Simulation summary

Nb₂Ni (No. 69), Fmm2 order by r²SCAN → density of states N(E) averaged over approximately EF ± 0.4 eV 0.834 states/eV per atom, energy relative to the Fmmm ordering -0.003 meV per atom
Ga₃B₅N₆Sb₂ (No. 6), at 2.5 GPa by GGA-PBEsol → density of states N(E) averaged over approximately EF ± 0.4 eV 0.147 states/eV per atom
MnCo₂Ni₉ (No. 123), at 4 GPa by HSE (remark: doubtful) → density of states N(E) averaged over approximately EF ± 0.4 eV 0.307 states/eV per atom
AlGaNAs (No. 25), Pmm2 order with 44% unlike pairs by r²SCAN → density of states N(E) averaged over approximately EF ± 0.4 eV 0.108 states/eV per atom
Pd₁₂In₃Sn (No. 123) by HSE → density of states N(E) averaged over approximately EF ± 0.4 eV 0.481 states/eV per atom
VMo₂NbO₈ (No. 10), +1% biaxial strain in the (100) plane by r²SCAN → density of states N(E) averaged over approximately EF ± 0.4 eV 0.598 states/eV per atom, elastic strain energy 1.765 meV per atom, ⟨σ∥⟩ (tension positive) 2.776 GPa
Mg2NiS4 (Imma) by r²SCAN → density of states N(E) averaged over approximately EF ± 0.4 eV 0.453 states/eV per atom
SrCa₃Hf₄Sb₈ (No. 166), at 2 GPa by r²SCAN → density of states N(E) averaged over approximately EF ± 0.4 eV 0.192 states/eV per atom
MnW3Co8 (P-4m2) by GGA-PBEsol → density of states N(E) averaged over approximately EF ± 0.4 eV 1.460 states/eV per atom, spin polarization near the Fermi level -20.09 %, maximum local spin moment 2.800 Bohr magnetons
Sn₄Si₇C (No. 6) by GGA-PBEsol → density of states N(E) averaged over approximately EF ± 0.4 eV 0.162 states/eV per atom
IrCo2Ni8 (C2/m), -3% uniaxial strain along [010] by BEEF-vdW → density of states N(E) averaged over approximately EF ± 0.4 eV 1.290 states/eV per atom, spin polarization near the Fermi level -49.56 %, maximum local spin moment 1.751 Bohr magnetons
MnRuIrGa (No. 160) by GGA-PBEsol → density of states N(E) averaged over approximately EF ± 0.4 eV 0.592 states/eV per atom, maximum local spin moment 3.051 Bohr magnetons